When Ca3Li4Si2N6 (C2/m) is calculated with an optimally tuned hybrid (PBE-based), the calculated lowest direct band gap minus fundamental band gap from the optimally tuned hybrid is 0.23 eV, the optimally tuned short-range exact-exchange fraction is 25.0 % and the WF spread Ω for the orbital used to tune the hybrid is 1.50 Å².
When cubic MoNa2O4 is calculated with an optimally tuned hybrid (PBE-based, with a spin-orbit correction), the calculated lowest direct band gap minus fundamental band gap from the optimally tuned hybrid is 0.02 eV.
We ran an optimally tuned hybrid (PBE-based, with a spin-orbit correction) on MgInO5P (Pnma) and found that its calculated lowest direct band gap minus fundamental band gap from the optimally tuned hybrid is 0.11 eV.
We ran an optimally tuned hybrid (PBE-based, with a spin-orbit correction) on RbCu2PaS4 (Cmcm) and found that its calculated lowest direct band gap minus fundamental band gap from the optimally tuned hybrid is 0.23 eV.
We ran an optimally tuned hybrid (PBE-based, with a spin-orbit correction) on GaBe2CuTe4 (I-42m) and found that its calculated lowest direct band gap minus fundamental band gap from the optimally tuned hybrid is 0.81 eV.
We ran an optimally tuned hybrid (PBE-based, with a spin-orbit correction) on VO5As (P21/c) and found that its calculated lowest direct band gap minus fundamental band gap from the optimally tuned hybrid is 0.03 eV.
We ran an optimally tuned hybrid (PBE-based, with a spin-orbit correction) on TaAg3Te3Se (Pmn21) and found that its calculated lowest direct band gap minus fundamental band gap from the optimally tuned hybrid is 0.16 eV.
We ran an optimally tuned hybrid (PBE-based, with a spin-orbit correction) on orthorhombic Mo3Sc2O12 and found that its calculated lowest direct band gap minus fundamental band gap from the optimally tuned hybrid is 0.10 eV.
We ran an optimally tuned hybrid (PBE-based, with a spin-orbit correction) on Sr5(AsO4)3F (P63/m) and found that its calculated lowest direct band gap minus fundamental band gap from the optimally tuned hybrid is 0.03 eV.
When Ba2PbSi2O10S (Pnma) is calculated with an optimally tuned hybrid (PBE-based, with a spin-orbit correction), the calculated lowest direct band gap minus fundamental band gap from the optimally tuned hybrid is 0.42 eV.
We ran an optimally tuned hybrid (PBE-based) on Li2B6O9F2 (Cc) and found that its calculated lowest direct band gap minus fundamental band gap from the optimally tuned hybrid is 0.08 eV, its optimally tuned short-range exact-exchange fraction is 38.9 % and its WF spread Ω for the orbital used to tune the hybrid is 0.81 Å².
When beta-ZnB4O7 is calculated with an optimally tuned hybrid (PBE-based, with a spin-orbit correction), the calculated lowest direct band gap minus fundamental band gap from the optimally tuned hybrid is 0.20 eV.
We ran an optimally tuned hybrid (PBE-based, with a spin-orbit correction) on BiAg2BrClF3 (P-1) and found that its calculated lowest direct band gap minus fundamental band gap from the optimally tuned hybrid is 0.00 eV.
When Sn3O4F4 (C2/c) is calculated with an optimally tuned hybrid (PBE-based, with a spin-orbit correction), the calculated lowest direct band gap minus fundamental band gap from the optimally tuned hybrid is 0.01 eV.
When CuSi2P3 (Cc) is calculated with an optimally tuned hybrid (PBE-based, with a spin-orbit correction), the calculated lowest direct band gap minus fundamental band gap from the optimally tuned hybrid is 0.00 eV.
We ran an optimally tuned hybrid (PBE-based, with a spin-orbit correction) on TaAlCd2O6 (P21/c) and found that its calculated lowest direct band gap minus fundamental band gap from the optimally tuned hybrid is 0.00 eV.
When InPO4 (I41/amd) is calculated with an optimally tuned hybrid (PBE-based, with a spin-orbit correction), the calculated lowest direct band gap minus fundamental band gap from the optimally tuned hybrid is 0.00 eV.
When GaAlSb2 (I-42d) is calculated with an optimally tuned hybrid (PBE-based, with a spin-orbit correction), the calculated lowest direct band gap minus fundamental band gap from the optimally tuned hybrid is 0.14 eV.
When Hg9O2F14 (P-3) is calculated with an optimally tuned hybrid (PBE-based, with a spin-orbit correction), the calculated lowest direct band gap minus fundamental band gap from the optimally tuned hybrid is 0.07 eV.
When NaAu3Hf2O6 (C2/m) is calculated with an optimally tuned hybrid (PBE-based, with a spin-orbit correction), the calculated lowest direct band gap minus fundamental band gap from the optimally tuned hybrid is 0.10 eV.
We ran an optimally tuned hybrid (PBE-based) on BPH (P3m1) and found that its calculated lowest direct band gap minus fundamental band gap from the optimally tuned hybrid is 1.42 eV, its optimally tuned short-range exact-exchange fraction is 25.3 % and its WF spread Ω for the orbital used to tune the hybrid is 2.95 Å².
We ran an optimally tuned hybrid (PBE-based, with a spin-orbit correction) on GaBiF8 (C2/m) and found that its calculated lowest direct band gap minus fundamental band gap from the optimally tuned hybrid is 0.08 eV.
We ran an optimally tuned hybrid (PBE-based, with a spin-orbit correction) on ZnSc2Se4 (Fd-3m) and found that its calculated lowest direct band gap minus fundamental band gap from the optimally tuned hybrid is 0.00 eV.
When kotoite-type Cd3B2O6 is calculated with an optimally tuned hybrid (PBE-based, with a spin-orbit correction), the calculated lowest direct band gap minus fundamental band gap from the optimally tuned hybrid is 0.00 eV.
We ran an optimally tuned hybrid (PBE-based, with a spin-orbit correction) on TiRb2O3 (Cmce) and found that its calculated lowest direct band gap minus fundamental band gap from the optimally tuned hybrid is 0.02 eV.
We ran an optimally tuned hybrid (PBE-based, with a spin-orbit correction) on AlGaN2 (Pmc21) and found that its calculated lowest direct band gap minus fundamental band gap from the optimally tuned hybrid is 0.00 eV.
We ran an optimally tuned hybrid (PBE-based, with a spin-orbit correction) on NaLiMgSiTe4 (Pc) and found that its calculated lowest direct band gap minus fundamental band gap from the optimally tuned hybrid is 0.23 eV.
We ran an optimally tuned hybrid (PBE-based, with a spin-orbit correction) on AlLuO3 (Pnma) and found that its calculated lowest direct band gap minus fundamental band gap from the optimally tuned hybrid is 0.00 eV.
We ran an optimally tuned hybrid (PBE-based, with a spin-orbit correction) on Al3GaLi4Te4Se4 (P1) and found that its calculated lowest direct band gap minus fundamental band gap from the optimally tuned hybrid is 0.27 eV.
We ran an optimally tuned hybrid (PBE-based, with a spin-orbit correction) on In2MgSeS3 (P41) and found that its calculated lowest direct band gap minus fundamental band gap from the optimally tuned hybrid is 0.00 eV.
When Pt2Bi2O7 pyrochlore is calculated with an optimally tuned hybrid (PBE-based, with a spin-orbit correction), the calculated lowest direct band gap minus fundamental band gap from the optimally tuned hybrid is 0.10 eV.
When OsSi2P4 (P1) is calculated with an optimally tuned hybrid (PBE-based, with a spin-orbit correction), the calculated lowest direct band gap minus fundamental band gap from the optimally tuned hybrid is 0.75 eV.